{"formula": "AlIn2Pt2PdTi3", "sg": "Amm2, orthorhombic", "xc": "r²SCAN", "nearest-neighbour bond length d(Pd–Al) [Å]": 2.51, "nearest-neighbour bond length d(Pt–Al) [Å]": 2.61, "nearest-neighbour bond length d(Pd–In) [Å]": 2.70, "nearest-neighbour bond length d(Ti–Pt) [Å]": 2.75}
{"formula": "MnNaP2O7", "sg": "P21, monoclinic", "xc": "r2SCAN+U", "nearest-neighbour bond length d(P–O) [Å]": 1.50, "nearest-neighbour bond length d(Mn–O) [Å]": 1.93, "nearest-neighbour bond length d(Na–O) [Å]": 2.33}
{"formula": "BaGa2Ge2", "sg": "Cmcm", "xc": "r²SCAN", "distance between nearest gallium atoms [Å]": 2.53, "distance between nearest germanium atoms [Å]": 2.55, "nearest-neighbour bond length d(Ba–Ge) [Å]": 3.36}
{"formula": "Mg2Pd3Zn3", "sg": "Pmmm", "xc": "r²SCAN", "nearest-neighbour bond length d(Mg–Pd) [Å]": 2.66, "nearest-neighbour bond length d(Pd–Zn) [Å]": 2.66, "distance between nearest zinc atoms [Å]": 2.71}
{"formula": "NbAgBaS4", "sg": "P21/m, monoclinic", "xc": "r2SCAN+rVV10", "nearest-neighbour bond length d(Nb–S) [Å]": 2.27, "nearest-neighbour bond length d(Ag–S) [Å]": 2.50, "nearest-neighbour bond length d(Ba–S) [Å]": 3.13}
{"formula": "AlCuBaGe2", "sg": "I-4m2, tetragonal", "xc": "r²SCAN", "nearest-neighbour bond length d(Al–Ge) [Å]": 2.58, "nearest-neighbour bond length d(Cu–Ge) [Å]": 2.58, "nearest-neighbour bond length d(Ba–Ge) [Å]": 3.41}
{"formula": "Pd2AgLiF6", "sg": "R3, rhombohedral", "xc": "r²SCAN", "nearest-neighbour bond length d(Li–F) [Å]": 2.03, "nearest-neighbour bond length d(Pd–F) [Å]": 2.15, "nearest-neighbour bond length d(Ag–F) [Å]": 2.31}
{"formula": "Ir2Ba2As2N", "sg": "P-1, triclinic", "xc": "r²SCAN", "nearest-neighbour bond length d(Ir–N) [Å]": 1.87, "nearest-neighbour bond length d(Ir–As) [Å]": 2.44, "nearest-neighbour bond length d(Ba–N) [Å]": 2.89}
{"formula": "AuRbI2Br6", "sg": "P-1, triclinic", "xc": "r2SCAN+rVV10", "nearest-neighbour bond length d(Au–Br) [Å]": 2.45, "nearest-neighbour bond length d(I–Br) [Å]": 2.62, "nearest-neighbour bond length d(Rb–Br) [Å]": 3.39}
{"formula": "Mg5AgSn4", "sg": "P4/mmm", "xc": "r²SCAN", "nearest-neighbour bond length d(Mg–Ag) [Å]": 2.87, "nearest-neighbour bond length d(Mg–Sn) [Å]": 3.17}
{"formula": "NaGeTcO5", "sg": "C2/c, monoclinic", "xc": "r²SCAN", "nearest-neighbour bond length d(Ge–O) [Å]": 1.75, "nearest-neighbour bond length d(Tc–O) [Å]": 1.87, "nearest-neighbour bond length d(Na–O) [Å]": 2.41}
{"formula": "MnMoV4", "sg": "P-3m1, trigonal", "xc": "r²SCAN", "nearest-neighbour bond length d(V–Mn) [Å]": 2.56, "nearest-neighbour bond length d(V–Mo) [Å]": 2.57}